First-principles data

We ran r2SCAN+U shifted to the HSE06 gap on zircon-type NdCrO₄ (remark: 4f levels left out) and found that its computed onset–gap separation (E_onset − E_gap) is 0.13 eV, its energy at which direct absorption first reaches 10 per micrometre is 4.25 eV, its linear absorption coefficient (direct transitions, 589 nm) is 0.00 per μm and its limiting efficiency of a 0.5-micrometre-thick solar cell based on the direct absorption spectrum is 7.5 %.

We ran r2SCAN on ScRh₂IrB (space group P4/mmm) and found that its modulus of the boron nuclear quadrupole coupling e²Qq/h is 0.296 MHz and its highest ν_NQR(B) is 0.148 MHz.

When interstitial Ba in Ruddlesden-Popper Ba2ZrO4 (space group I4/mmm) (in the growth that favours it most) is calculated with r2SCAN with HSE06 band edges (remark: further charges may be stable), the E_f(q = +2, EF = E_VBM) is -3.42 eV.

We ran r2SCAN on Zn₂MoO₄(TeO₃) (space group P2₁) and found that its rms displacement of Zn along the a axis at 298 K is 0.092 Å, its square root of the b-axis mean-square displacement of Zn at 298 K is 0.106 Å, its square root of the c-axis mean-square displacement (MSD) of Zn at 298 K is 0.099 Å, its rms displacement of Mo along the a axis at 298 K is 0.089 Å, its square root of the b-axis mean-square displacement of Mo at 298 K is 0.103 Å and its square root of the c-axis mean-square displacement (MSD) of Mo at 298 K is 0.087 Å.